First-principles data

HSE06 hybrid DFT gives V_N near the interface of SiO₂ and Si₃N₄, with SiO₂ on top (distance to interface 1 = 0.7 Å, in a-Si₃N₄, Si coordination number 3) (remark: one site in one model; this method missed its lab check) a Fermi contact coupling of 29Si at the atom carrying the most spin, charge state 0 of -894.5 MHz.

r2SCAN meta-GGA gives an O atom (bonded to 1 In and 2 Ga; 3.82 Å from the defect) at an O vacancy (charge 0; the missing O was bonded to 2 In and 2 Ga; nearest metals In at 2.0 Å, In at 2.0 Å, Ga at 2.1 Å, Ga at 2.5 Å and Ga at 3.1 Å) in indium gallium oxide (amorphous, 1 In per 5 Ga) (remark: not checked against measurements; a learned potential made the glass; with the core hole its sign may differ) an O 1s binding energy shift in the initial-state approximation, relative to the O mean in the pristine film of -0.20 eV and an initial-state chemical shift of the O 1s XPS binding energy from the same atom's defect-free value of -0.15 eV.

HSE06-D3(BJ)//r2SCAN+rVV10 predicts that the reaction Ru(dmbd)(CO)3 → Ru(dmbd)(CO)2* + CO (Ru(dmbd)(CO)3 = tricarbonyl(2,3-dimethylbutadiene)ruthenium) at a full inhibitor layer of acetic acid (bound by AcOH + OH* → C2H3O2* + H2O; 0.7 per nm²) on methylated amorphous SiO₂ with 2.8 × 10¹⁴ Si-CH₃/cm² and 1.4 × 10¹⁴ OH/cm² (SiOCH model) (supercell area of 1.45 nm²) (remark: not checked against measurements; one patch of a glass that a learned potential made; the slab may have a lower form) has a reaction energy from the separated reactants to the adsorbed products of 0.89 eV and a reaction energy between isolated reactants and isolated products of 1.16 eV.

ωB97M-V//ωB97X-D3(BJ) predicts that the gas-phase dissociative ionization e⁻ + InMe2(NH3) → InMe2 + NH3⁺ + 2 e⁻ (remark: not checked against measurements) has a thermochemical threshold at 0 K of 10.62 eV.

B3LYP-D4/C-PCM predicts that the first transition state in the aqueous cleavage of the Si-C bond of Si(OH)3-CH2OH (a cluster model of a low-k film, as made or after a plasma) by F⁻ (3 further explicit waters, etchant at 1 mol/L, associative path; at this point: Si-F forms) has a Si(central)–C(leaving) bond length of 1.891 angstrom, an absolute value of the imaginary frequency of 144 cm^-1, a forming Si–F bond distance of 2.150 angstrom and a forming bond–leaving group bond angle of 85 °.

r2SCAN meta-GGA predicts that a Ga atom (bonded to 4 O; 3.29 Å from the defect) at interstitial H (charge -1; as H on metal; nearest metals Ga at 1.6 Å, Zn at 2.4 Å, Ga at 3.3 Å, Zn at 3.4 Å and Zn at 3.5 Å) in low-density amorphous InGaZnO₄ (4.75 g/cm³) (remark: such values missed their lab check; a learned potential made the glass; usually not the lowest form at this charge) has a C_Q(⁷¹Ga) of -18.3 MHz and an EFG asymmetry parameter η of 0.63.

r2SCAN-D4//rev-vdW-DF2 gives solid Mo(C5H12N2S)2(CO)4 (C5H12N2S has SMILES CN(C)C(=S)N(C)C) (crystal of discrete molecules packed in P1̄, 2 f.u. in the primitive cell) (remark: the same calculation in rev-vdW-DF2 missed its lab check on differences between like compounds) a sublimation energy excluding zero-point and thermal contributions of 164.5 kJ mol⁻¹, a sublimation enthalpy at 298 K from the static energy with a −2RT correction of 159.5 kJ mol⁻¹ and a D4 vdW part of the vibrationless sublimation energy of 83.7 kJ mol⁻¹.

LAK on r2SCAN geometries predicts that an O atom (bonded to 4 In; 2.66 Å from the defect) at interstitial H (charge -1; as a hydroxyl; nearest metals In at 2.4 Å, In at 2.6 Å, In at 2.7 Å, In at 2.8 Å and Ga at 3.1 Å) in indium gallium oxide (amorphous, 2 In per 1 Ga) (remark: such values missed their lab check; a learned potential made the glass; metals trap two of the electrons, and in HSE06 such forms are almost never as stable as charge +1; the sign means little, as η is near 1) has a C_Q(¹⁷O) of -2.53 MHz.

optB88-vdW//rev-vdW-DF2 gives BCl₃(ads) on Ru(0001) (remark: the same calculation in rev-vdW-DF2 missed its lab check on binding energies) a ΔG of adsorption at 200 °C and a pressure of 10 Pa, harmonic adsorbate model of -0.34 eV, a ΔG of adsorption at 300 °C and a pressure of 10 Pa, harmonic adsorbate model of -0.09 eV and a ΔG of adsorption at 400 °C and a pressure of 10 Pa, harmonic adsorbate model of 0.15 eV.

ωB97M-V/SMD//B3LYP-D4 predicts that the aqueous cleavage of the Si-O bond of SiF2-O in the ring SiF2O(SiH2O)2 (a cluster model of strained SiO2) by water (3 additional explicit water molecules, pure water, associative pathway, not the lowest one found) (remark: this method missed its lab check) has a Gibbs free energy of activation ΔG‡ at 25 °C for the greatest climb from the reactants or any previously reached minimum of 38.0 kJ mol⁻¹.

ωB97M-V//ωB97X-D3(BJ) predicts that the gas-phase dissociation SiMeBr⁻ → SiBr⁻ + CH3 (remark: not checked against measurements) has a 0 K dissociation energy of 2.80 eV.

r2SCAN+rVV10 gives NH3 adsorbed on bare amorphous HfO2 (coverage 0.84 per nm², intact) (remark: not checked against measurements; one small patch, and a learned potential made the glass) an adsorption energy, negative when adsorption is favourable of -1.87 eV.

r2SCAN + transition-state theory with r2SCAN vibrations gives purple plague (AuAl₂) [Fm3̄m] (0.2 at.% Al-rich) (remark: this method missed its lab check on diffusion in compounds; a lower path may exist) an Ea(Df.u., 300 °C) for net transport of whole formula units, non-tracer of 2.72 eV, a common logarithm of the net-transport formula-unit diffusivity (not a tracer diffusivity) in cm²/s at 100 °C of -38.6, a common logarithm of the net-transport formula-unit diffusivity (not a tracer diffusivity) in cm²/s at 300 °C of -25.7, a common logarithm of the net-transport formula-unit diffusivity (not a tracer diffusivity) in cm²/s at 400 °C of -22.2, a D0 for net transport of whole formula units (not tracer) of 0.02 cm²/s and a Va of Df.u. (net-transport diffusivity of whole formula units, not tracer) of 0.56 atomic volumes.

r2SCAN+rVV10 predicts that a freestanding ZrO₂ membrane with (100) faces and 6 cation layers, derived from the antipolar orthorhombic Pbca polymorph (2 oxygen per 27 Å² of each face exchanged for 2 fluorine apiece, indices for lattice parameters 10.1, 5.3 and 5.1 Å) (remark: not checked against measurements) has a (d_1,2 − d_bulk)/d_bulk for cation planes numbered from the surface (mean over both sides of the slab) of 10.0 %, a (d_2,3 − d_bulk)/d_bulk for cation planes numbered from the surface (mean over both sides of the slab) of -1.0 % and a (d_3,4 − d_bulk)/d_bulk for cation planes numbered from the surface (mean over both sides of the slab) of 1.7 %.

HSE06 (partly with r2SCAN force constants) + T-matrix and Boltzmann transport gives Se on O's site in wurtzite ZnO [P63mc] (neutral, 1e20 defects/cm³) (remark: the same calculation in r2SCAN missed its lab check) an in-plane (⊥ c) lattice thermal conductivity at 300 K of 34.3 W/(m K) and a κL ∥ c at 300 K of 36.3 W/(m K).

harmonic transition-state theory on rev-vdW-DF2 predicts that BOC(CH₃)(CHC(CH₃)(O))(a) fragmentation to acac(a) + B(a) on (321)-oriented molybdenum (acac: acetylacetonate) (remark: this method missed its lab check on barriers) has a base-10 logarithm of the forward reaction rate constant in s⁻¹ at 200 °C of 7.0, a base-10 logarithm of the forward reaction rate constant in s⁻¹ at 300 °C of 8.1, a base-10 logarithm of the forward reaction rate constant in s⁻¹ at 400 °C of 8.8 and a log10 kb (s⁻¹ per site, unit coverages) at 300 °C of 6.3.